{"formula": "NbHfTe4", "sg": "C2/m", "xc": "r²SCAN+rVV10", "Nb quadrupolar coupling magnitude [MHz]": 50.9, "highest Nb NQR frequency [MHz]": 8.29}
{"formula": "Bi3La8AsTe4", "sg": "R-3m", "xc": "r²SCAN+rVV10", "As quadrupolar coupling magnitude [MHz]": 6.45, "highest As NQR frequency [MHz]": 3.22}
{"formula": "Sr2MgIr4Sb3", "sg": "P-4m2", "xc": "DFT (r2SCAN)", "Mg quadrupolar coupling magnitude [MHz]": 1.19, "highest Mg NQR frequency [MHz]": 0.358}
{"formula": "Zn2PdMg3Y3", "sg": "P-62m", "xc": "DFT (r2SCAN)", "Zn quadrupolar coupling magnitude [MHz]": 2.43, "highest Zn NQR frequency [MHz]": 0.730}
{"formula": "Al9Pd2La", "sg": "I41/amd", "xc": "DFT (r2SCAN)", "Pd quadrupolar coupling magnitude [MHz]": 31.1, "highest Pd NQR frequency [MHz]": 9.30}
{"formula": "Sn2Mg4Ba", "sg": "P42/mnm", "xc": "DFT (r2SCAN)", "Mg quadrupolar coupling magnitude [MHz]": 3.19, "highest Mg NQR frequency [MHz]": 0.941, "V_zz(Sn) [×10²¹ V/m²]": 11.5, "(V_xx − V_yy)/V_zz at the Sn site": 0.49}
{"formula": "Bi2CoTm6", "sg": "P-62m", "xc": "r²SCAN+rVV10", "Bi quadrupolar coupling magnitude [MHz]": 64.4, "highest Bi NQR frequency [MHz]": 10.7}
{"formula": "CuLiCl4", "sg": "P21/c", "xc": "r²SCAN+rVV10", "Cu quadrupolar coupling magnitude [MHz]": 82.8, "highest Cu NQR frequency [MHz]": 41.4}